La2Ni2Zn3Al (Cm, No. 8); r²SCAN; enthalpy of formation: -0.45 eV/atom
Mg3Pt3In2 (P63/mcm, No. 193); r²SCAN; enthalpy of formation: -0.63 eV/atom
LaMgCrSnO6 (Pc, No. 7); r2SCAN+U; enthalpy of formation: -2.69 eV/atom
MgPdGa5 (P4/mmm); r²SCAN; enthalpy of formation: -0.20 eV/atom